DFT results

amorphous InGaZnO$_4$ with a low mass density of 5.24 g cm⁻³, In atom (bonded to 4 O and 1 H; to 4 O without the defect; 1.92 Å from the defect) at interstitial H (charge -1; as H on metal; nearest metals In at 1.8 Å, In at 1.9 Å, Zn at 2.6 Å, Ga at 2.8 Å and In at 3.4 Å) / r²SCAN (remark: not checked against measurements; a learned potential made the glass; usually not the lowest form at this charge; includes a lasting rearrangement of the glass; without the cell's charged background, about 0.2 eV higher per unit of positive charge; with the core hole its sign may differ) / initial-state In 1s core-level shift (CLS) from the mean In binding energy in the defect-free film: 0.18 eV / initial-state indium 1s core-electron binding energy minus that of the same atom without the defect: 0.20 eV